First-principles data

* TaCuAl (No. 74): HSE06 formation energy from the elements -0.3 eV per atom
* NaBi2TaO6 (No. 146), (10-10) biaxial strain, ε = -1.5%: mBEEF calculated band gap 3.4 eV
* zirconium monosulfide (ZrS) (No. 129): HSE06 (remark: doubtful) mean Fermi speed 5.070 10⁵ m/s
* BaAs (No. 189): PBEsol calculated minimum direct energy gap 0.355 eV
* ordered SrCuGe0.5Si0.5 (No. 99): LDA D(E) averaged from about 0.2 eV below to about 0.2 eV above EF 0.470 states/eV per atom
* Sr2Cr3As2O2 (No. 119), at p = 8 GPa: HISS magnetic moment 0.3 μ_B/atom
* ScHfMo4 (No. 216), at p = 10 GPa: HSE06 calculated band gap 0.0 eV
* CuAuIn2 (No. 123), at p = 10 GPa: r2SCAN (remark: doubtful) mean Fermi speed 10.71 10⁵ m/s